Calculated properties

compound	space group	theory	atomic volume [A^3/atom]
CdCoZr	Cmcm, orthorhombic	r2SCAN	18.0